First-principles data

formula	case	method	remark	defect formation energy [eV]
LiNbO3-type LiO3Re	neutral antisite Li on the Re sublattice, 40-atom cell, from the pure elements	HSE	doubtful: it includes the strain energy of another functional's geometry	-3.13